Crystal & Symmetry & Case & Method & Strain energy [meV per atom] & Shear stress τ [GPa] \\
\hline
tetragonal GeS$_{2}$ & P4$_{2}$/nmc, tetragonal & sheared by +2.4% between the [100] and [001] axes & rev-vdW-DF2 & 0.481 & 0.289 \\